Computed values

[GGA-PBEsol] CaSrRu2O6 (Amm2): density = 6.198 g/cm³, mean distance to the nearest neighbour = 2.067 Å, lattice constant a = 7.308 Å, lattice constant b = 3.181 Å, lattice constant c = 9.815 Å, mean distance from the Ca site to its 8 nearest neighbours = 2.443 Å
[B3LYP] GeO4Si (P21, #4), +0.75% biaxial strain parallel to (001): theoretical smallest direct gap = 6.067 eV